Simulation summary

* bare monoclinic HfO2(-111), surface Hf atom (bonded to 6 O and H; 0.9 Å below the adsorbate-free surface's top heavy atom) beside reacted B2H6 (rearranged), coverage 0.76 per nm²: PBEsol ΔSCF on r2SCAN+rVV10 geometries (remark: its lab check passed, but had no case like this; other products may be lower; less sure for a transition metal in a compound) hafnium 4f7/2 core-electron binding energy shift (ΔCEBE) from the same level in the substrate 0.05 eV
* non-crystalline SiO2 carrying 4.1 Si-CH3 terminations per nm² of surface, Hf atom (in a molecule with no bond to the surface; bonded to O and 11 C) of intact adsorbed Hf(MeCp)2Me(OMe), coverage 0.69 per nm²: PBEsol ΔSCF on r2SCAN+rVV10 geometries (remark: not checked against measurements; one small patch, and a learned potential made the glass; less sure for a transition metal in a compound) core-level Hf 4f7/2 binding-energy shift (relative to Hf bonded to O and 11 C in gaseous Hf(MeCp)2Me(OMe)) -0.77 eV
* bare Co(0001), Hf atom (bonded to 4 Cl, and to 3 Co of the surface) of intact adsorbed HfCl4, coverage 1.19 per nm²: r2SCAN ΔSCF on r2SCAN+rVV10 geometries (remark: not checked against measurements; about the mean of a spin-split line; less sure for a transition metal in a compound) XPS chemical shift of Hf 4f7/2 vs. Hf bonded to 4 Cl in HfCl4(g) (adsorbate-free surface work function added) -3.63 eV, initial-state Hf 4f7/2 CLS vs Hf bonded to 4 Cl in HfCl4(g), after adding Φ of the adsorbate-free surface -0.58 eV, core-hole relaxation component of the hafnium 4f7/2 binding energy shift relative to Hf bonded to 4 Cl in an isolated HfCl4 molecule, vacuum-aligned by adding the work function of the adsorbate-free slab -3.05 eV
* adsorbate-free Mo (110) facet, Hf atom (in C11H13Hf; bonded to H and 11 C, and to 3 Mo of the surface) of reacted HfCp2Me2 (split into C11H13Hf (on Mo) and CH3 (on Mo)), coverage 0.89 per nm²: PBEsol ΔSCF on r2SCAN+rVV10 geometries (remark: not checked against measurements; other products may be lower; less sure for a transition metal in a compound) core-level Hf 4f7/2 binding-energy shift (relative to Hf bonded to 12 C in gaseous HfCp2Me2, after adding the adsorbate-free surface's work function) -0.80 eV
* bare CoSi2(111), ending in a Si-Co-Si trilayer, Hf atom (bonded to 4 Cl, and to Co and 2 Si of the surface) of intact adsorbed HfCl4, coverage 0.91 per nm²: RPBE ΔSCF on r2SCAN+rVV10 geometries (remark: not checked against measurements; at best metastable, as a reacted form is lower; less sure for a transition metal in a compound) XPS chemical shift of Hf 4f7/2 vs. Hf bonded to 4 Cl in HfCl4(g) (adsorbate-free surface work function added) -2.97 eV
* AlN (10-10) face with all top aluminum sites singly occupied by NH2 and all top nitrogen sites singly occupied by hydrogen, Hf atom (in C6H18HfN3; bonded to 3 N, and to 2 N of the surface) of the adsorbed product of the step N-H* + Hf(NMe2)4 → N-Hf(NMe2)3* + HNMe2, coverage 1.08 per nm²: r2SCAN ΔSCF on r2SCAN+rVV10 geometries (remark: not checked against measurements; the product may have lower forms; less sure for a transition metal in a compound) shift of the Hf 4f7/2 core-electron binding energy (CEBE) from that of Hf bonded to 4 N in an isolated Hf(NMe2)4 molecule -1.15 eV, initial-state part of the Hf 4f7/2 shift (relative to Hf bonded to 4 N in gaseous Hf(NMe2)4) -0.31 eV, final-state (screening) part of the Hf 4f7/2 shift (relative to Hf bonded to 4 N in gaseous Hf(NMe2)4) -0.84 eV
* adsorbate-free W (110) facet, Hf atom (in Cl3Hf; bonded to 3 Cl, and to 4 W of the surface) of the adsorbed product of the step HfCl4 → HfCl3* + Cl*, coverage 0.88 per nm²: PBEsol ΔSCF on r2SCAN+rVV10 geometries (remark: not checked against measurements; the product may have lower forms; less sure for a transition metal in a compound) XPS chemical shift of Hf 4f7/2 vs. Hf bonded to 4 Cl in HfCl4(g) (adsorbate-free surface work function added) -3.72 eV
* adsorbate-free Al (111) facet, Hf atom (in C6H18HfN3; bonded to 3 N, and to 3 Al of the surface) of the adsorbed product of the step Hf(NMe2)4 → Hf(NMe2)3* + NMe2*, coverage 0.91 per nm²: PBEsol ΔSCF on r2SCAN+rVV10 geometries (remark: not checked against measurements; the product may have lower forms; less sure for a transition metal in a compound) core-level Hf 4f7/2 binding-energy shift (relative to Hf bonded to 4 N in gaseous Hf(NMe2)4, after adding the adsorbate-free surface's work function) -0.67 eV